monoclinic HfO2 (-111) surface after fluorination (18.3 × 10¹⁴ F atoms/cm²), surface Hf atom (bonded to 3 O and 5 F; 2.1 Å below the adsorbate-free surface's top heavy atom) beside intact adsorbed HfCl4, adsorbed at an areal density of 0.76/nm² / PBEsol ΔSCF on r²SCAN+rVV10 geometries (remark: its lab check passed, but had no case like this; the surface is metastable, as it has a lower form; partly dissociated, with a bond stretched by over 18%; a bond of the surface opens; less sure for a transition metal in a compound) / core-level Hf 4f7/2 binding-energy shift (relative to the substrate's own line): 1.05 eV
hydroxylated α-cristobalite SiO2(101) (single silanols, 4.9 OH/nm²), Hf atom (in C4H11HfO3; bonded to 3 O, and to 2 O of the surface) of the adsorbed product of the step O-Hf(OEt)3* + H2O → O-Hf(OH)(OEt)2* + EtOH (earlier: Hf(OEt)4 monomer binds at O-H and loses OEt as EtOH), adsorbed at an areal density of 0.61/nm² / HSE06 ΔSCF on r²SCAN+rVV10 geometries (remark: not checked against measurements; the product may have lower forms; less sure for a transition metal in a compound) / core-level Hf 4f7/2 binding-energy shift (relative to Hf bonded to 4 O in gaseous Hf(OEt)4): 0.92 eV